First-principles data

compound & case & functional & remark & result \\
\hline
low-cristobalite SiO$_2$(101) with 4.9 single silanol groups per square nanometre & reaction Mg-O-H* + Hf(NMe2)4 → Mg-O-Hf(NMe2)3* + HNMe2 (next cycle's ligand exchange; following O-H* + MgCp2 → O-Mg(C5H5)* + CpH and then O-Mg(C5H5)* + H2O → O-Mg(OH)* + CpH; the grafted Mg is bonded to two O and one OH of the surface), 1.63 nm² cell & ωB97M-V//r2SCAN+rVV10 & not checked against measurements; other bonds change too; the reference surface relaxed to a lower form & adsorption energy before reaction (negative if bound) -1.92 eV \\
amorphous InGaZnO$_4$ & O atom (bonded to 1 In, 2 Ga and 1 Zn; 3.55 Å from the defect) at interstitial H (charge -1; as H on metal; nearest metals Zn at 1.7 Å, Ga at 1.8 Å, Zn at 2.7 Å, Ga at 2.9 Å and Zn at 3.0 Å) & r2SCAN & such values missed their lab check; a learned potential made the glass; usually not the lowest form at this charge & quadrupole coupling C_Q of ¹⁷O 1.02 MHz; field-gradient asymmetry η 0.53 \\
bare Ru(0001) & reaction [C4H10O3P]H* + Ru(EtCp)(dmpd) → [C4H10O3P]Ru(EtCp)* + Hdmpd (Ru(EtCp)(dmpd) = (2,4-dimethylpentadienyl)(ethylcyclopentadienyl)ruthenium) at a full inhibitor layer of butylphosphonic acid (bound by BuPO3H2 → PC4H10O3* + ½ H2; 5.7 per nm²), less one molecule per cell,, 1.57 nm² cell & r2SCAN+rVV10 & not checked against measurements; from a constrained structure, not a true saddle; the reference layer relaxed to a lower form & transition-state energy (relative to the separated reactants) 3.91 eV; activation barrier (from the adsorbed state) 4.49 eV \\
(2×1)-reconstructed Si(100) surface with each dimer atom capped by one H & C atom (in C3H7Cl2Si; bonded to 3 H and C) of the adsorbed product of the step Si-H* + Si(nPr)Cl3 → Si-Si(nPr)Cl2* + HCl, coverage 0.85 per nm² & r2SCAN ΔSCF on r2SCAN+rVV10 geometries & its lab check passed, but had no case like this; the product may have lower forms & core-level C 1s binding energy (from the vacuum level of the adsorbate-free surface, calibrated to one measured line) 289.33 eV \\
the reaction Mo(CH2CHCH2)Cp(CO)2(g) + 14/3 O3(g) → Mo(s) + 6 CO2(g) + 4 CO(g) + 5 H2(g) & - & ωB97M-V with measured sublimation enthalpies & this method missed its lab check & reaction enthalpy at 298 K -36.05 eV \\
freestanding (110)-oriented HfO$_2$ thin film 8 cation layers thick, cut from the ferroelectric orthorhombic Pca2_1 phase & polar axis c, with 1 H2O taken up on each face per 36 Å² cell & r2SCAN+rVV10 & not checked against measurements & energy relative to the bulk monoclinic (P21/c) phase and free H2O at 0 K 335.5 meV per cation; energy of the crystal that it was cut from relative to the bulk monoclinic (P21/c) phase 44.8 meV per cation \\
an O vacancy near the interface of amorphous ZrO2 on amorphous Al2O3 & 4.2 Å into the amorphous Al2O3 from interface 2, at a site bonded to 3 Al & HSE06 & one site in one model & net spin moment (charge state +1) 1 μB; shortest distance across the vacancy, Al-Al (charge state +1) 2.91 Å; largest Hirshfeld spin of one atom, on Al (charge state +1) 0.28 μB \\